[r2SCAN] amorphous indium-zinc oxide (1:1 In:Zn), O atom (bonded to 3 In and 1 Zn; 3.03 Å from the defect) at an O vacancy holding one H (charge -1; as H on metal; the missing O was bonded to 3 In and 1 Zn; nearest metals In at 1.7 Å, In at 2.3 Å, In at 2.5 Å, In at 2.5 Å and Zn at 3.5 Å) (remark: not checked against measurements; a learned potential made the glass; it may ionize in a larger cell; metals trap two of the electrons, and in HSE06 such forms are almost never as stable as charge +1; without the cell's charged background, about 0.2 eV higher per unit of positive charge; with the core hole its sign may differ): O 1s binding energy shift in the initial-state approximation, relative to the O mean in the pristine film = -0.29 eV, O 1s BE shift (initial state only, same atom, defective minus pristine) = -0.60 eV
[r2SCAN ΔSCF on r2SCAN+rVV10 geometries] pristine p(2×2)-reconstructed Ge(100) with buckled dimers, O atom (bonded to C, and to Ge of the surface; accepting an H bond from O) of intact adsorbed acetylacetone (enol), coverage 0.78 per nm²: O 1s core-level binding energy (CLBE, from the surface's pre-adsorption vacuum level, aligned to one measured peak) = 536.00 eV
[r2SCAN] amorphous indium-gallium oxide (1:5 In:Ga), Ga atom (with a share of the trapped electrons; neighbours O at 1.88, 1.94, 1.95 and 1.99 Å; nearest metal Ga at 2.81 Å; 2.07 Å from the defect) at an O vacancy holding one H (charge -1; as H on metal; the missing O was bonded to 1 In and 3 Ga; nearest metals Ga at 1.5 Å, Ga at 2.1 Å, Ga at 2.1 Å, In at 2.3 Å and In at 3.5 Å) (remark: a learned potential made the glass; metals trap two of the electrons, and in HSE06 such forms are almost never as stable as charge +1): increase in s-electron count within the atomic sphere relative to the same atom without the defect = 0.05
[LAK on r2SCAN geometries] amorphous InGaZnO4, In atom (bonded to 6 O at 2.09 to 2.38 Å), defect-free, quenched sample 2 (remark: such values missed their lab check, which had only other elements; a learned potential made the glass): ¹¹⁵In NMR quadrupolar coupling parameter C_Q = 192 MHz
[rev-vdW-DF2//r2SCAN+rVV10] Si0.5Ge0.5(100), with OH on each dimer's Si and H on its Ge, on alternate sides of the row, etch step (*Ge)(*GeH)(*Si)Si(OH) + HF(g) + HF(g) → (*GeH)(*Si)SiF(OH) + *GeH + HF(g) (HF breaking the Si-Ge back bond, with a second HF as the proton's relay), at the Si that starts bonded to O at 1.66, Si at 2.36, Ge at 2.39 and Ge at 2.47 Å, whose 2.39 Å bond breaks, 1.22 nm² cell (remark: r2SCAN+rVV10 missed its lab check on barriers; one random arrangement of the alloy): energy barrier from the adsorbed reactants to the transition state = 1.56 eV, energy of the transition state with respect to the infinitely separated reactants = 0.17 eV, backward barrier from the surface-bound products = 1.18 eV
[HSE06] wurtzite zinc(II) oxide, cobalt-on-zinc substitution (CoZn), charge +1, spin 2, about Cs symmetry, nucleus: Zn with 4 O at 1.96 to 2.02 Å, 3.24 Å from the atom with the most spin (remark: the isotropic part lacks core polarization): smallest-magnitude principal value of the ⁶⁷Zn hyperfine tensor = 0.08 MHz, principal component of A(⁶⁷Zn) with the second-largest absolute value = -0.17 MHz, ⁶⁷Zn principal hyperfine coupling constant (largest in magnitude) = 0.76 MHz
[RPBE ΔSCF on r2SCAN+rVV10 geometries] bare C54-TiSi2(001), Cl atom (bonded to Ti and Si of the surface) of reacted Si2Cl6 (split into Cl2Si2 (on Si and Ti), 3 × Cl (on Ti) and Cl (on Si and Ti)), coverage 0.64 per nm² (remark: its lab check passed, but had no case like this; the thin slab distorts; the surface is metastable, as it has a lower form; other products may be lower): Cl 2p3/2 core-level binding energy (CLBE, Fermi-level reference, aligned to one measured peak) = 198.35 eV
[HSE06-D3(BJ)//r2SCAN+rVV10] NH2/NH-terminated amorphous Si3N4 (4.3 NH2/nm², 4.3 NH/nm²), reaction N-H* + HfCp(OMe)3 → N-Hf(C5H5)(OMe)2* + MeOH (HfCp(OMe)3 = (cyclopentadienyl)trimethoxohafnium) at a full inhibitor layer of acetic acid (bound by AcOH + NH2* → C2H3O2* + NH3; 4.3 per nm²), less one molecule per cell,, 1.16 nm² cell (remark: not checked against measurements; its edge-sharing tetrahedra may be unusually reactive; one patch of a glass that a learned potential made; the slab has a lower form): energy of the transition state with respect to the separated reactants = 0.03 eV, Ea from the adsorbed state = 1.04 eV, change in transition-state energy due to the inhibitor (inhibited − uninhibited, most favorable site on each) = 0.67 eV, energy of the adsorbed products relative to the separated reactants = -0.08 eV, ΔEr for non-interacting reactants going to non-interacting products = -0.17 eV
[transition-state theory with Eckart tunneling on PW6B95-D3(BJ)//ωB97X-D3(BJ)] gas-phase formation of Mo(NH2NH)Cl3 and HCl from MoCl4 and N2H4 by protonolysis (remark: the same calculation in ωB97M-V missed its lab check on rates; overstated, as the saddle lies below the reactants): log₁₀[k∞(100 °C)/(cm³ molec⁻¹ s⁻¹)] = -12.2, log₁₀[k∞(200 °C)/(cm³ molec⁻¹ s⁻¹)] = -12.6, log₁₀[k∞(300 °C)/(cm³ molec⁻¹ s⁻¹)] = -12.8, log₁₀[k∞(400 °C)/(cm³ molec⁻¹ s⁻¹)] = -12.9
[r2SCAN on HSE06 geometries] baddeleyite (zirconium oxide), hydrogen–fluorine complex (H_i–F_i), charge -1, spin 1/2, about C1 symmetry, nucleus: Zr with 7 O at 2.05 to 2.28 Å, 5.74 Å from the atom with the most spin (remark: this charge is never the stable one): integrated spin magnetization in the atom's Voronoi volume = 0.007 electrons
[transition-state theory with Eckart tunneling on PW6B95-D3(BJ)//ωB97X-D3(BJ)] gas-phase ligand exchange Ir(Me-amd)(CO)2 + BH3 → IrH(CO)2 + BH2N(C(CH3)(NCH3))(CH3), Me-amd: N,N'-dimethylacetamidinate (remark: not checked against measurements; in ωB97M-V at 300 °C it's limited by the products' separation, so only an upper bound; overstated, as the saddle lies below the reactants; the pair may be trapped as a complex): log₁₀[k∞(100 °C)/(cm³ molec⁻¹ s⁻¹)] = -10.0, log₁₀[k∞(200 °C)/(cm³ molec⁻¹ s⁻¹)] = -9.5, log₁₀[k∞(300 °C)/(cm³ molec⁻¹ s⁻¹)] = -9.3, log₁₀[k∞(400 °C)/(cm³ molec⁻¹ s⁻¹)] = -9.2
[r2SCAN+rVV10] antipolar Hf0.75Zr0.25O2, orthorhombic, SG 61 (Pbca), stress-free, one quasi-random Hf24Zr8O64 cell: cell volume per cation = 33.06 Å^3
[RPBE] AlN [P63mc], ordered alloy with B on 1 of 8 Al sites, wurtzite structure, neutral Al7BN8 cell of symmetry P3m1, in tension along [0001], other stresses relaxed: σ_true (tension, ε = 8.8%) = 24.6 GPa
[r2SCAN+rVV10] a free-standing (010) film of 6 cation layers cut from polar orthorhombic (Pca21) HfO2, polar axis c, at -3% biaxial strain, bare (remark: not checked against measurements; the k-mesh can miss a band edge): electron affinity from the bulk CBM, averaged over both surfaces = 3.04 eV
[PBEsol on HSE06 geometries] diamond cubic elemental silicon [Fd-3m, no. 227], cobalt at a substitutional site (CoSi), charge -2, spin 3/2, about Td symmetry, nucleus: Si with 4 Si at 2.36 Å, 5.44 Å from the atom with the most spin, mean of 6 alike (remark: sensitive to the k-mesh; the isotropic part lacks core polarization): ²⁹Si a_iso = -0.31 MHz, axial component b of the ²⁹Si hyperfine tensor (A∥ = a + 2b) = -0.01 MHz
[B2GP-PLYP-D3(BJ)//ωB97X-D3(BJ)] gas-phase dissociative electron attachment e⁻ + GaBr3(NCMe) → GaBr2(NCMe) + Br⁻, NCMe: acetonitrile (remark: not checked against measurements): thermochemical threshold at 0 K = 0.58 eV